formula, symmetry, system, method, remark, result
Hf₂CN, C2/m, -, r2SCAN, -, refractive index at 589 nm 0.962; refractive index at 193 nm 2.488
AgCu₂S₂O₁₀, C2/m, -, r2SCAN, -, refractive index at 589 nm 1.100; extinction coefficient at 589 nm 0.781; refractive index at 193 nm 1.771; extinction coefficient at 193 nm 0.109
Pd₄Au₅, C2/m, -, MS-PBEl, doubtful, refractive index at 589 nm 2.208; extinction coefficient at 589 nm 3.768
ScSnIO6, P312, -, r2SCAN, doubtful: two programs disagree under PBEsol, refractive index at 589 nm 2.934; extinction coefficient at 589 nm 0.226; refractive index at 193 nm 2.391; extinction coefficient at 193 nm 1.475
Mn₃C, Pnma, -, r2SCAN, -, refractive index at 589 nm 3.858; refractive index at 193 nm 1.671
HgSnSe, P4/nmm, -, PBEsol, doubtful, refractive index at 589 nm 4.212; extinction coefficient at 589 nm 4.620
Mo3CrAl2C2, P3m1, -, r2SCAN, -, refractive index at 589 nm 2.916; refractive index at 193 nm 2.081; extinction coefficient at 193 nm 2.830
TlVBr₆, F4̄3m, -, r2SCAN, doubtful: two programs disagree under PBEsol, refractive index at 589 nm 1.527
Zr2WSi2, P4/mbm, +2.4% biaxial strain in the (001) plane, PBEsol, doubtful, refractive index at 589 nm 3.574
V₄Fe₅Ge, P4/mmm, -, r2SCAN, doubtful: two programs disagree under PBEsol, refractive index at 589 nm 3.429; extinction coefficient at 589 nm 2.861; refractive index at 193 nm 1.254; extinction coefficient at 193 nm 2.213
CrAs, I41md, on the lattice of VAs, r2SCAN, doubtful: two programs disagree under PBEsol, refractive index at 589 nm 3.366; extinction coefficient at 589 nm 2.578
V₃B₂, P4/mbm, -1.6% biaxial strain in the (001) plane, PBEsol, -, refractive index at 589 nm 3.525; refractive index at 193 nm 1.721
K₂PdO₂, Cmc2₁, -, HSE06, -, refractive index at 589 nm 1.997; refractive index at 193 nm 2.429; extinction coefficient at 193 nm 0.856
hexagonal MgB₂, -, -, MGGAC, doubtful, refractive index at 589 nm 0.962
Au6Al, R-3, at 15 GPa, PBEsol, doubtful, refractive index at 589 nm 0.854
MoCl₃, Pm3̄m, at 1.5 GPa, r2SCAN, -, refractive index at 589 nm 0.314; refractive index at 193 nm 1.864
ZnCdSbN₃, Cm, -, r2SCAN, doubtful: two programs disagree under PBEsol, refractive index at 589 nm 2.652; extinction coefficient at 193 nm 1.135
ZnGaNO, Pca21, -, HSE06, -, refractive index at 589 nm 2.149; refractive index at 193 nm 2.331; extinction coefficient at 193 nm 0.437
Pb₃HgTe₄, P4/mmm, at 6 GPa, PBEsol, doubtful: two programs disagree under PBEsol, refractive index at 589 nm 4.060
ZnHgSSe, P2/m, -, PBEsol, doubtful: two programs disagree under PBEsol, refractive index at 589 nm 3.479; extinction coefficient at 589 nm 0.703
MgCuSTe, P4/mmm, at 3 GPa, PBEsol, -, refractive index at 589 nm 1.794; extinction coefficient at 589 nm 0.778; refractive index at 193 nm 2.077; extinction coefficient at 193 nm 2.074
Ta₂MoWCo₈, P4̄m2, -, PBEsol, -, refractive index at 589 nm 2.567; refractive index at 193 nm 1.240
PbSn2ZnTe4, Pmm2, at 1.5 GPa, PBEsol, doubtful, refractive index at 589 nm 4.133
GeH4, Pmma, -, LDA, doubtful, refractive index at 589 nm 1.411